First-principles data

Within DFT-PBEsol, Mg$_{6}$S$_{5}$Se (#156) is found to have a mean electron effective mass of 0.24 m_e.

GeS$_{2}$ (#72) (-1.2% biaxial strain in the (001) plane) was studied in rVV10, where its mean electron effective mass equals 0.56 m_e.

YLaAl$_{2}$O$_{6}$ (#164) was studied in DFT (r2SCAN), where its mean electron effective mass equals 0.41 m_e.

Measurements on TiO2 (anatase, I41/amd) find an electron mass of 1 m_e (single crystal). baddeleyite TiO$_{2}$ was studied in GLLB-SC (remark: doubtful), where its mean electron effective mass equals 2.33 m_e.

HfSnO4 (I41md) (at 15 GPa) was studied in DFT (r2SCAN), where its mean electron effective mass equals 0.37 m_e.

CdZnSe$_{2}$ (#115) (+2% biaxial strain in the (001) plane) was studied in r²SCAN+rVV10, where its mean electron effective mass equals 0.10 m_e.

Ge$_{3}$TiO$_{8}$ (#71) (on the lattice of Ge3SiO8) was studied in DFT-PBE (remark: doubtful), where its mean electron effective mass equals 1.33 m_e.

Within DFT-PBEsol, SnSi$_{5}$ (#44) (remark: doubtful: the gap is so narrow that the bands may be inverted) is found to have a mean electron effective mass of 0.26 m_e.

Within DFT-PBEsol, O3-type NaCrS$_{2}$ is found to have a mean electron effective mass of 0.81 m_e.

When GaP (F-43m) is measured, the electron mass is 0.25 m_e (n-type, cyclotron mass, B along [100], pulsed-field cyclotron resonance). Within PBEsol+D3, GaP (#166) (at 12 GPa) is found to have a mean electron effective mass of 0.25 m_e.

antifluorite K$_{2}$Se was studied in DFT (r2SCAN), where its mean electron effective mass equals 0.34 m_e.

SnC (P3m1) was studied in TASK, where its mean electron effective mass equals 0.09 m_e.

SrAl2Se4 (Cccm) (on the lattice of SrGa2Se4) was studied in rSCAN (remark: doubtful), where its mean electron effective mass equals 0.23 m_e.

HfSiC$_{2}$ (#156) was studied in optB88-vdW, where its mean electron effective mass equals 0.81 m_e.

Within DFT-PBEsol, an ultrathin sheet of Sn$_{3}$SSe$_{5}$ (+1% biaxial strain in its plane) (remark: doubtful) is found to have a mean electron effective mass of 0.32 m_e.

KNaCr$_{2}$Se$_{4}$ (#12) (spins ferromagnetic) was studied in DFT-PBEsol (remark: doubtful), where its mean electron effective mass equals 0.39 m_e.

Within rVV10, Al6N5As (R32) is found to have a mean electron effective mass of 0.15 m_e.

Within GLLB-SC, Li$_{2}$PbHfSe$_{4}$ (#25) (at 2 GPa) (remark: doubtful) is found to have a mean electron effective mass of 0.49 m_e.

Within DFT-PBE, Zr$_{3}$TiSe$_{8}$ (#38) (remark: doubtful) is found to have a mean electron effective mass of 1.15 m_e.

Cd$_{2}$ZnS$_{2}$Se (#156) (+0.75% biaxial strain in the (0001) plane) was studied in DFT (LDA), where its mean electron effective mass equals 0.08 m_e.

Sc$_{2}$Ti$_{2}$O$_{7}$ (#12) (+1.5% biaxial strain in the (010) plane) was studied in DFT-PBE, where its mean electron effective mass equals 3.14 m_e.

TiSiO4 (C2) (+2% biaxial strain in the (001) plane, other dimensions held) was studied in MS2 (remark: doubtful), where its mean electron effective mass equals 7.73 m_e.

Within DFT-PBE, CuSn$_{2}$SbCl$_{8}$ (#99) is found to have a mean electron effective mass of 1.26 m_e.

Within SCAN, YLuO$_{3}$ (#156) (remark: doubtful) is found to have a mean electron effective mass of 0.50 m_e.